Calculated properties

According to rigid-ion Morse (force field), BST50 (Cm) (-1% uniaxial strain along [010]) (remark: doubtful) has a strain-induced change in total energy of 0.563 meV per atom and a uniaxial stress (+ tensile, − compressive) of -1.486 GPa.

According to PBEsol, calcium ferrite (Cmcm) (-2% uniaxial strain along [001]) (remark: doubtful) has a strain-induced change in total energy of 2.501 meV per atom.